the reaction TiCpCl3* + SiCl3* → TiCpCl2* + SiCl4* on Si/Ti-terminated Ti5Si3(0001)
functional: harmonic transition-state theory on RPBE//rev-vdW-DF2
remark: the program warned about an electronic state; an adsorbate's ring lies on the surface, and has nearly left its metal; close to its periodic image, so may depend on the cell's size; only an estimate, as no saddle converged
300 °C reverse rate constant per site at unit coverages, log10(k/s⁻¹): -3.6

SiH4* → SiH3* + H* step on Si-terminated NbSi2(10-12) at a CH3O precoverage of 7.8 nm⁻², 1.53 nm² surface supercell
functional: harmonic transition-state theory on r2SCAN+rVV10//rev-vdW-DF2
remark: the same calculation in rev-vdW-DF2 missed its lab check on clean surfaces' barriers; the surface itself rearranges; the layer rearranges into a higher form than its reference, and a lower one may exist; no saddle was found on the path
300 °C reverse rate constant per site at unit coverages, log10(k/s⁻¹): 8.4
decadic logarithm of the reactive sticking coefficient at 300 °C in the absence of blocking by the layer: -7.0

the reaction CH3CH2OH* → CH3CH2O* + H* on Rh(111) precovered with 1.9 (Cp) per nm², 1.57 nm² cell
functional: harmonic transition-state theory on RPBE//rev-vdW-DF2
300 °C reverse rate constant per site at unit coverages, log10(k/s⁻¹): 6.8

the reaction SiHCl3* → SiHCl2* + Cl* on Si-terminated tetragonal MoSi2(112) precovered with 1.8 C6H6 per nm², 1.65 nm² cell
functional: harmonic transition-state theory on rev-vdW-DF2
remark: this method missed its lab check on clean surfaces' barriers; an adsorbed state may be short-lived; a lower path may have been missed; the saddle is mainly another motion than the bond's breaking
300 °C reverse rate constant per site at unit coverages, log10(k/s⁻¹): 0.0